Simulation summary

r2SCAN gives PtK$_{6}$F$_{12}$ in R-3 a distance between the nearest platinum and fluorine atoms of 1.95 angstrom, a shortest F–F bond length of 2.35 angstrom and a distance between the nearest potassium and fluorine atoms of 2.57 angstrom.